AlFe3V2 (space group P4/mmm) by DFT-r2SCAN (remark: doubtful) -> magnetization M 0.14 μB per atom
GaZn2AgS2Se2 (space group Cm) by DFT-PBEsol -> theoretical minimum direct band gap 0.366 eV
LiAgBaSe2 (space group Cmme) by DFT-PBEsol (remark: doubtful) -> hole effective mass (harmonic mean over directions) 0.599 m_0
CdI2-type hafnium disulphide, [0001] axis strained uniaxially by +2% by HSE06+D3 -> electron effective mass 0.58 m_0